silver gold selenide AgAuSe (space group C2/m) by r²SCAN -> volume per atom 23.0 Å3/atom
KThSb2Se6 (space group P21/c) by r2SCAN+rVV10 -> per-atom electron population of the occupied K(3p) states 6.0, K 3p-band center vs. VBM (occupied states) -13.96 eV, per-atom electron population of the occupied Th(6d) states 2.3, per-atom electron population of the occupied Th(5f) states 0.6, Th 5f-band center vs. VBM (occupied states) -2.06 eV, per-atom electron population of the occupied Sb(5s) states 1.9